- NiAs-type RhBi, after r2SCAN structural relaxation: LAK + Boltzmann transport with a constant mean free path (remark: not checked against measurements; the lattice has imaginary phonons at 295 K in one or more functionals) transverse orbital magnetoresistance Δρ/ρ at Bλ = 100 T nm (averaged over three axes) 1.1 %, transverse orbital magnetoresistance Δρ/ρ at Bλ = 1000 T nm (averaged over three axes) 25 %, longitudinal orbital MR (three-axis average, field × mean free path = 100 T nm) 0.80 %, longitudinal orbital MR (three-axis average, field × mean free path = 1000 T nm) 13 %